First-principles data

Q: What does r²SCAN with HSE06 band edges give for W substituting for In (WIn) in IGZO in R3m (remark: such peaks were too low in GaN)?
A: The PL band maximum ħω_max for radiative capture of a VBM hole in charge state +2 is 1.04 eV.